| formula | space group | case | method | result |
|---|---|---|---|---|
| BiSbS3 | C2/m | - | DD-r2SCANH with spin-orbit coupling | calculated band gap E$_g$ 1.35 eV |
| zinc tungsten molybdenum oxide ZnWMoO$_6$ | P4$_2$nm, No. 102 | - | hybrid DFT (HSE06) | calculated direct band gap 2.20 eV |
| YZrRu | Pnma | - | DFT (PBEsol) | calculated band gap E$_g$ 0.00 eV |
| Ba$_7$Cd$_2$Zn$_4$Hf$_4$O$_{21}$ | I$\bar{4}$m2, No. 119 | temperature: 300 | Boltzmann equation in r2SCAN | lattice thermal conductivity (κ$_{xx}$ + κ$_{yy}$ + κ$_{zz}$)/3 at 300 K (r2SCAN, BTE) 1.47 W/m·K; minimum over directions of the lattice thermal conductivity κ$_l$ at 300 K from r2SCAN Boltzmann transport 1.41 W/m·K; r2SCAN Boltzmann-transport lattice thermal conductivity anisotropy (highest/lowest direction) at 300 K 1.06; average frequency-normalised phonon broadening at 300 K at the r2SCAN level 3.4 %; ratio of coherence conductivity κ$_c$ to total lattice thermal conductivity κ$_L$ at 300 K (BTE with the r2SCAN functional) 27.37 % |
| YCuZnAsP | P3m1, No. 156 | - | DFT (r2SCAN) | bulk modulus 93 GPa |
| K$_2$Cu$_3$(SeO$_3$)$_4$ | P$\bar{1}$, No. 2 | - | r2SCAN+U | shear elastic modulus 28 GPa; modulus of elasticity 71 GPa |
| magnesium palladium silicide Mg$_5$PdSi | P4/mmm, No. 123 | (201) facet | DFT (r2SCAN) | γ$_{surf}$ 0.89 J/m² |
| Ni3In2Sn | P6/mmm | - | phonons alone in r2SCAN, at 300 K | electron mean free path λ at 300 K (r2SCAN) 14.2 nm |